Calculated properties

WC gives the (010) facet of Ba$_{2}$Si [#62] (5.3 Å film) (remark: doubtful) a calculated VBM–CBM gap of 0.63 eV.

GGA-PBEsol predicts that the (11$\bar{2}$0) facet of CsTlTe [#156] (12.4 Å film) has a calculated VBM–CBM gap of 1.06 eV.

r²SCAN gives the (11$\bar{2}$0) facet of La$_{2}$Rh [#166] (6.4 Å film) a calculated VBM–CBM gap of 0.00 eV.

DFT-LDA gives the (010) surface of K2W2O7 [P21/c] (20.6 Å film) a calculated VBM–CBM gap of 2.04 eV.

vdW-DF2 gives the (110) surface of MnRhSb [F-43m] (10.6 Å film) a calculated VBM–CBM gap of 0.00 eV.

HSEsol gives UReB$_{4}$ [#65] a calculated VBM–CBM gap of 0.00 eV.

HSEsol gives the (100) facet of IrRhCo$_{2}$ [#119] (3.6 Å film) a calculated VBM–CBM gap of 0.00 eV.

HSE predicts that the (001) facet of AgAuTe [#12] (16.7 Å film) has a calculated VBM–CBM gap of 0.00 eV.

HISS gives the (11$\bar{2}$0) facet of LaPt$_{2}$Ga [#194] (10.9 Å film) a calculated VBM–CBM gap of 0.00 eV.

HSE gives the (100) facet of TlFeSe$_{2}$ [#12] (5.1 Å film) (remark: doubtful) a calculated VBM–CBM gap of 0.24 eV. Experiment gives bulk TlFeSe2 (C2/m) a band gap of 0.68 eV (electrical conductivity vs temperature).

HSE predicts that FeCu3Sb4Te4 [Pm] (remark: not the ground state; doubtful) has a calculated VBM–CBM gap of 0.36 eV.

HISS+SOC predicts that the (11$\bar{2}$0) facet of Hf$_{2}$CN$_{4}$ [#164] (5.3 Å film) has a calculated VBM–CBM gap of 3.05 eV.

HISS gives the (110) facet of Y$_{4}$ScAu$_{5}$ [#123] (7.4 Å film) a calculated VBM–CBM gap of 0.00 eV.

HSE predicts that TiNb$_{2}$Ni$_{3}$Cu$_{3}$Al$_{3}$ [#44] has a calculated VBM–CBM gap of 0.00 eV.

GGA-PBEsol gives CdHgAs$_{4}$ [#22] a calculated VBM–CBM gap of 0.00 eV.

rVV10 predicts that a 2D sheet of AsP$_{3}$ [#6] (4 layers) (remark: doubtful: the cells may differ in a second way, such as a distortion that only some of them made, so their differences needn't come from the stated change) has a calculated VBM–CBM gap of 0.00 eV.

LDA+U gives the (010) surface of K2VCl3F [Immm] (9.8 Å film) (remark: not the ground state) a calculated VBM–CBM gap of 1.74 eV.

HSE gives Cs$_{2}$Li$_{2}$SeS [#2] a calculated VBM–CBM gap of 2.97 eV.

GGA-PBEsol predicts that HfTi$_{3}$Pt$_{18}$In$_{2}$ [#107] has a calculated VBM–CBM gap of 0.00 eV.

GGA-PBEsol gives Y$_{2}$Re$_{3}$NiSi$_{4}$ [#115] a calculated VBM–CBM gap of 0.00 eV.

HISS+SOC predicts that the (0001) surface of YF3 [P-3c1] (3.5 Å film) has a calculated VBM–CBM gap of 9.44 eV.

HISS gives the (100) surface of AcZnPO [P4/nmm] (10.2 Å film) a calculated VBM–CBM gap of 1.90 eV.

PBEsol+DMFT predicts that the (11-20) surface of PdNi3 [R-3m] (3.9 Å film) has a calculated VBM–CBM gap of 0.00 eV.

HSE gives the (10$\bar{1}$0) facet of LuIrAl [#189] (17.9 Å film) a calculated VBM–CBM gap of 0.00 eV.